[DFT-HSE06] O vacancy in amorphous In–Zn–O with a cation ratio In:Zn of 1:2, 156-atom supercell, sample 5 (remark: a learned potential made the glass; not checked against measurements; the RPA puts such levels lower in energy): energy of the conduction band minimum relative to the (+2/0) transition level, between each charge state's most favourable site = -0.40 eV